NbWCN [#156] | DFT-PBEsol | DOS near E_F (about ±0.2 eV): 0.248 states/eV per atom | average electron speed at the Fermi level: 3.922 10⁵ m/s
2H-MoTe2, biaxially strained by +3% in the (0001) plane | rev-vdW-DF2 | ΔE vs. the undeformed cell: 19.81 meV atom⁻¹ | half-trace of the in-plane stress tensor (compression negative): 4.073 GPa
2H-Ag | revPBE | frequency of the lowest Γ-point optical mode (negative values denote imaginary frequencies): 72.11 1/cm
PbSnZr2O6 [#123] | SevenNet-l3i5 (machine-learned potential) | B_0: 153 GPa
Rb2TlCrF6 [#225] | PBE+U | net magnetic moment μ: 0.30 μ_B/atom
YSc2InN4 [#67] | DFT-PBEsol | formation energy from the elements: -1.43 eV atom⁻¹
W2O3Se3 [#35], 0.5 GPa | PET-OMat-S+D3(BJ) (machine-learned potential) (remark: doubtful: it relaxed to a cell whose proportions differ from the given one's by over 8%) | volume: 25.9 Å^3/atom
PbGaSnH [P3m1] | DFT-PBE (remark: doubtful) | mean nearest-neighbour (NN) spacing: 2.195 Å
ScGa2AlN4 [#111] | DFT (r2SCAN) (remark: without LO-TO splitting) | maximum zone-center phonon frequency (no LO-TO splitting): 710 1/cm
HfZrGe2O8 [P422], +1.2% biaxial strain in the (001) plane | HSE06@PBE | calculated lowest direct bandgap: 5.696 eV
YPt2Ga2 [#139] | PET-OMat-S (machine-learned potential) | B_0: 116 GPa
WMo3O12 [#6], biaxially strained by +1% in the (001) plane | r2SCAN+rVV10 | average electron effective mass: 1.09 m_0
AuGaO2 [#194] | DFT-PBEsol | formation energy from the elements: -1.25 eV atom⁻¹
AuMn [#221] | MACE-MPA-0 (machine-learned potential) (remark: not the ground state) | formation energy from the elements: -0.04 eV atom⁻¹
MoSiC2 [P-4m2], +3% biaxial strain in the (001) plane | TPSS | DOS near E_F (about ±0.2 eV): 0.659 states/eV per atom | average electron speed at the Fermi level: 3.924 10⁵ m/s
HfCoNiSi2 [#119], -2.4% biaxial (001) strain at constant perpendicular cell length | WC | DOS near E_F (about ±0.2 eV): 0.676 states/eV per atom